Calculated properties

Ir(CH2CHCH2)(CO)3* → Ir(CH2CHCH2)(CO)2* + CO* over the Si-terminated (011) facet of IrSi (b < a < c); harmonic transition-state theory on optB88-vdW//rev-vdW-DF2 (remark: the same calculation in rev-vdW-DF2 missed its lab check on barriers); log10 of the forward rate constant in s⁻¹ at 200 °C: 12.7; log10 of the forward rate constant in s⁻¹ at 300 °C: 13.0; log10 of the forward rate constant in s⁻¹ at 400 °C: 13.1; log10 k_b (s⁻¹ per site, unit coverages) at 300 °C: 6.2; log10 γ at 300 °C, γ = reaction probability per gas-surface collision: 0.0
Cl⁺ elimination from NClBr⁺ in vacuum to yield NBr; ωB97M-V//ωB97X-D3(BJ) (remark: not checked against measurements); fragmentation energy at 0 K: 5.28 eV
amorphous SiO2 surface bearing 4.1 OH groups per nm², reaction O-[C4H12NSi]* + Hf(NEtMe)4 → O-Hf(NEtMe)3* + [C4H12NSi]NEtMe (Hf(NEtMe)4 = tetrakis(ethylmethylamido)hafnium) at a full inhibitor layer of bis(dimethylamino)dimethylsilane (bound by SiMe2(NMe2)2 + H* → SiC4H12N* + C2H7N; 2.1 per nm²), less one molecule per cell,, 1.45 nm² cell; optB88-vdW//r2SCAN+rVV10 (remark: not checked against measurements; one patch of a glass that a learned potential made; the reference layer relaxed to a lower form; the slab has a lower form); apparent barrier (transition state vs. separated reactants): 0.73 eV; barrier height measured from the adsorbed state: 2.02 eV; E(adsorbed products) − E(separated reactants): -0.98 eV; reaction energy from the separated reactants to the separated products: -0.10 eV
the reaction CH3CH2C* → CH3CHC* + H* on Mo/Si-terminated tetragonal MoSi2(110); RPBE//rev-vdW-DF2 (remark: not checked against measurements); reaction energy with each species adsorbed separately: 0.50 eV
Si dangling bond (backed by three O) with added H near the interface of nitrided SiO2 on Si(001), 5.9 Å into the amorphous SiO2 from interface 1; DFT (r2SCAN) (remark: one site in one model; a lower structure may be missing; the same calculation in HSE06 missed its lab check); binding energy (positive if bound) relative to interstitial H 5.2 Å into the amorphous SiO2 (Fermi level at the VBM of Si): 3.11 eV; binding energy (positive if bound) relative to interstitial H 5.2 Å into the amorphous SiO2 (Fermi level at mid-gap of Si): 3.49 eV; binding energy (positive if bound) relative to interstitial H 5.2 Å into the amorphous SiO2 (Fermi level at the CBM of Si): 3.14 eV
hydrogenated amorphous silicon carbonitride (SiCN:H) with 39% H (modelled as Si36N22C28H54), reaction Si-C + H2S → Si-SH + H-C of one molecule with one Si-C bond, at one 1.9 Å bond picked as typical, with the attacked Si bonded to 1 N and 3 C, and the leaving C to 1 H and 3 Si at angles of 104°, 110° and 121° to the bond; PBE0-D3(BJ) on r2SCAN+rVV10 geometries (remark: the glass is a bond-switching model); computed zone-centre energy gap of the cell prior to the molecule's arrival: 5.46 eV; computed zone-centre energy gap of the cell before the neighbouring molecule reacts: 5.40 eV; computed gamma-point energy gap of the simulation cell at the TS geometry: 5.18 eV; computed E_g (supercell, Γ, product state): 4.82 eV
Al2Ca in Fd-3m, randomly placed Al atoms on Ca sites, 5.9 per 100 lattice sites, or 18% of the Ca sites; DFT-PBEsol; atomic RMSD from ideal lattice sites: 0.09 Å; largest principal strain against the perfect crystal at equal volume (in any cell, uncertain by up to 2 points): 0.4 %
Mo2N (fcc metal with ordered N in half of its octahedral holes)(001) / bcc Mo(110) junction, listed from the bottom up, matched at 3:8 surface cells, strained by up to 2.4%, each crystal's close-packed rows turned from the last one's by 8°; LAK + Landauer transport (remark: the same calculation in r2SCAN missed its lab check on sharp joins of pure metals; an idealized interface; may not be converged); area-normalized resistance: 1.75 fΩ m²; mean electron reflectivity (incidence from the lower Mo2N): 55.8 %; mean probability of electron backscattering into the upper Mo for incidence from that side: 68.5 %; specific Landauer conductance (per unit area): 0.3557 ×10¹⁵ S/m²